| Formula | Space group | Case | Method | Remark | Result |
|---|---|---|---|---|---|
| W₂Mo₂Ir₃Pt | Pmm2, orthorhombic | neutral iridium vacancy (site 3 of 3), 32-atom cell | r2SCAN+rVV10 | - | electronic density of states near the Fermi level (within about 0.4 eV) 0.569 states/eV per atom |
| Ti₂VAu | P4₂/mmc, tetragonal | neutral vanadium vacancy, 32-atom cell | optPBE-vdW | doubtful | electronic density of states near the Fermi level (within about 0.4 eV) 1.086 states/eV per atom; spin polarisation in the vicinity of the Fermi level 0.10 %; total spin moment per cell 3.002 μB; highest spin magnetic moment among all atomic sites 1.535 μB |